{"formula": "tetragonal GeBSe₄", "sg": "I4₁/a", "xc": "r2SCAN+rVV10", "ε2^inter(3 eV)": 1.9, "ε2^inter(5 eV)": 6.3}
{"formula": "orthorhombic LaPd₂Cu", "sg": "Pnma", "xc": "DFT-r2SCAN", "density of states at the Fermi level [per eV per atom]": 0.33}
{"formula": "KPtO3", "sg": "R-3", "xc": "DFT-r2SCAN", "G-modulus [GPa]": 30.8, "elastic modulus (E) [GPa]": 81.8, "Poisson's ratio σ": 0.33, "ρ [g cm⁻³]": 6.31, "bulk modulus [GPa]": 75.5, "Ranganathan–Ostoja-Starzewski anisotropy index": 0.92}
{"formula": "monoclinic KBaB₅O₉", "sg": "P2₁/c", "xc": "r2SCAN + spin-orbit coupling", "VB spin splitting [meV]": 0.00, "valence-band spin-splitting strength αv [eV Å]": 0.00, "conduction-electron spin splitting [meV]": 0.00, "linear spin-splitting coefficient of the conduction band [eV Å]": 0.00}
{"formula": "orthorhombic Y₃Ni₃Ir", "sg": "Cmcm", "xc": "DFT-r2SCAN", "L*": 80, "redness (a*)": 0.00, "CIELAB yellow-blue coordinate b*": 1, "metric chroma C*ab": 1}
{"formula": "C15H12FN3O2", "sg": "P-1", "xc": "r2SCAN+rVV10", "mean net atomic charge of C from Bader analysis [e]": 0.36, "mean net atomic charge of H from Bader analysis [e]": 0.14, "mean net atomic charge of O from Bader analysis [e]": -1.19, "mean net atomic charge of N from Bader analysis [e]": -1.32, "mean net atomic charge of F from Bader analysis [e]": -0.69}
{"formula": "Sc2TiIn3", "sg": "Cmmm", "xc": "DFT-r2SCAN", "mean net atomic charge of Sc from Bader analysis [e]": 1.24, "mean net atomic charge of Ti from Bader analysis [e]": 0.86, "mean net atomic charge of In from Bader analysis [e]": -1.11}
{"formula": "rhombohedral Li₂SrPuO₆", "sg": "R3̄", "xc": "r2SCAN shifted to the HSE06 gap", "long-wavelength limit of the optical refractive index n∞": 2.08, "ε∞": 4.33, "index of refraction at 589 nm": 2.22, "double refraction at long wavelengths": 0.102, "Δn(589 nm)": 0.160, "E_onset (direct absorption, α = 1/μm) [eV]": 2.50}
{"formula": "tetragonal YMnB", "sg": "P4/nmm", "xc": "r2SCAN+rVV10", "volume-normalized absorption cross section of a small nanosphere in water (400–700 nm) [μm²/μm³]": 20, "volume-normalized absorption cross section of a small nanosphere in water (700–1350 nm) [μm²/μm³]": 7.3}
{"formula": "rhombohedral Sc₄PdInGa₂", "sg": "R3̄m", "xc": "DFT-r2SCAN", "mean net atomic charge of Sc from Bader analysis [e]": 1.46, "mean net atomic charge of Pd from Bader analysis [e]": -1.83, "mean net atomic charge of In from Bader analysis [e]": -1.27, "mean net atomic charge of Ga from Bader analysis [e]": -1.37}
{"formula": "orthorhombic CaRhGa", "sg": "Pnma", "xc": "DFT-r2SCAN", "plasma frequency [eV]": 3.51, "root mean square (RMS) electron velocity on the Fermi surface [×10⁵ m/s]": 4.77, "product of electrical resistivity ρ and carrier mean free path λ [×10⁻¹⁶ Ω m²]": 20.4, "minimum plasma frequency [eV]": 2.35, "Drude plasma energy (maximum over directions) [eV]": 4.20, "resistivity × MFP along the best axis [×10⁻¹⁶ Ω m²]": 14.8}
{"formula": "tetragonal HfNi₁₅Sn₄", "sg": "P4/mmm", "xc": "DFT-r2SCAN", "DOS at EF with SOC [per eV per atom]": 0.44}
{"formula": "TlAgHgF6", "sg": "P42nm", "xc": "DFT-r2SCAN", "ε2^inter(3 eV)": 0.67, "ε2^inter(5 eV)": 1.3}
{"formula": "rhombohedral Sr₂Rh₅Zn₁₂", "sg": "R3̄m", "xc": "DFT-r2SCAN", "ρ × λ (worst axis) [×10⁻¹⁶ Ω m²]": 22.4}
{"formula": "monoclinic K₂PaSb₂Se₆", "sg": "C2/m", "xc": "r2SCAN+rVV10", "ΔEf [eV/atom]": -1.0}
{"formula": "trigonal AgNiNpO₆", "sg": "P3̄1c", "xc": "r2SCAN+U", "Ag-projected spin moment magnitude from a calculation with spin-orbit coupling [μ_B]": 0.52, "Ni-projected spin moment magnitude from a calculation with spin-orbit coupling [μ_B]": 1.42, "total spin magnetic moment with spin-orbit coupling [μB per formula unit]": 0.22}